Calculated properties

When Lu2ScAlO6 (P4/mmm) is calculated with MACE-MPA-0 (machine-learned potential), the volume is 11.2 Å³/atom.
When Y3TaO7 (Cmmm) is calculated with DFT-PBEsol (remark: doubtful: it includes the strain energy of another functional's geometry), the energy of formation is -3.48 eV/atom.
When AgScSSe (Cc) is calculated with DFT (LDA), the volume is 24.0 Å³/atom.
We ran WC on NaScSe2 (I41/amd) and found that its calculated smallest direct gap is 1.127 eV.
We ran DFT-PBEsol on CoAuRuAl (Pmmm) (under 9 GPa pressure) and found that its volume is 13.0 Å³/atom.
We ran SevenNet-l3i5 (machine-learned potential) on Mg6AlSn (P-6m2) ((11-20)-plane biaxial strain: +2.25%, cell clamped out of plane) and found that its energy relative to the unstrained cell is 5.814 meV/atom and its mean in-plane stress, positive in tension is 1.788 GPa.
When LuB6 (Pm-3m) is calculated with DFT-PBE, the energy of formation is -0.29 eV/atom.
We ran DFT (LDA) on a sheet of W3S4Se2 and found that its calculated smallest direct gap is 1.905 eV.